{"compound": "orthorhombic AlScSi", "space_group": "Cmcm, No. 63", "method": "HSE06", "formation energy [eV per atom]": -0.63}
{"compound": "SrCaNCl", "space_group": "R3m", "method": "r2SCAN", "formation energy [eV per atom]": -1.75}
{"compound": "double perovskite TaAlSr₂O₆", "space_group": "Fm-3m, No. 225", "method": "MACE-MPA-0 (machine-learned potential)", "formation energy [eV per atom]": -3.23}
{"compound": "monoclinic Pt₅Rh", "space_group": "C2/m, No. 12", "method": "BLYP", "formation energy [eV per atom]": 0.00}
{"compound": "cubic Ni₄ZrHf", "space_group": "F-43m, No. 216", "method": "HSE06", "remark": "doubtful: it includes the strain energy of another functional's geometry", "formation energy [eV per atom]": -0.34}
{"compound": "Al5N3O3", "space_group": "Pmm2", "method": "MACE-MPA-0 (machine-learned potential)", "formation energy [eV per atom]": -2.15}
{"compound": "tetragonal CdMgGe₂As₄", "space_group": "I-4, No. 82", "method": "AM05", "remark": "doubtful: it includes the strain energy of another functional's geometry", "formation energy [eV per atom]": -0.14}
{"compound": "tetragonal PbBa₄TeSe₄", "space_group": "I4/m, No. 87", "method": "PBEsol", "formation energy [eV per atom]": -1.70}
{"compound": "monoclinic AlLa₂SbTe₆", "space_group": "Cm, No. 8", "method": "r2SCAN+D3(BJ)", "formation energy [eV per atom]": -0.95}
{"compound": "chalcopyrite CdSnP2", "space_group": "I-42d", "method": "r2SCAN", "formation energy [eV per atom]": -0.17, "expt.": "formation enthalpy = -89.8 kJ/mol"}
{"compound": "HgLaScCd", "space_group": "F-43m", "method": "PBEsol", "formation energy [eV per atom]": -0.37}
{"compound": "trigonal SrBaSeSO₈", "space_group": "P3m1, No. 156", "method": "PBEsol", "formation energy [eV per atom]": -2.01}